Calculated properties

Q: What does r2SCAN meta-GGA give for a neutral vacant Ag site (VAg) in cubic PdAgTl2Cl6 [Fm-3m, #225] (40-atom simulation cell) (remark: doubtful)?
A: The DOS near E_F (about ±0.4 eV) is 0.204 states/eV per atom.

Q: What does HSE06 hybrid DFT give for a substitutional As impurity at the S site (AsS) in a sheet of HfZr2S3Se3 (1 in every 12 substituted)?
A: The calculated largest E_g near the Fermi energy is 1.200 eV and the calculated occupied-unoccupied gap is 0.000 eV.

Task: estimate the HSE06+D3(BJ) result for orthorhombic ordered ZnSe0.75Te0.25 [Pmm2, #25].
Answer: calculated largest E_g near the Fermi energy 2.160 eV and calculated occupied-unoccupied gap 2.160 eV

Q: What does r2SCAN+D3(BJ) give for a substitutional Sn impurity at the Cu site (SnCu) in tetragonal Pt2CuAl [P4/mmm, #123] (1 in every 8 substituted)?
A: The energy of substitution is 0.65 eV.

Q: What does rMS-RPBEl give for the tetragonal Ti6C2O (001) surface [P42/mnm, #136] (film 9.2 angstroms in thickness)?
A: The electron work function is 2.97 eV.

Task: estimate the GGA-PBEsol result for a substitutional Co impurity at the Cu site (CoCu) (site 3 of 3) in monoclinic Pt6Cu5Al [C2/m, #12] (1 in every 15 substituted).
Answer: DOS near E_F (about ±0.4 eV) 0.670 states/eV per atom, spin polarization near E_F -12.85 %, cell spin magnetic moment 2.709 μ_B and largest local magnetic moment (spin contribution) 1.876 μ_B

Q: What does r2SCAN meta-GGA give for a substitutional Zn impurity at the Mg site (ZnMg) (13-fold site) in monoclinic Mg6RhAg [C2/m, #12] (1 in every 24 substituted)?
A: The energy of substitution is 0.17 eV.

Task: estimate the r2SCAN+SOC result for a substitutional Pd impurity at the Zn site (PdZn) in tetragonal Y5Zn2Bi [I4/mcm, #140] (1 in every 8 substituted) (remark: doubtful: it includes the strain energy of another functional's geometry).
Answer: energy of substitution -1.06 eV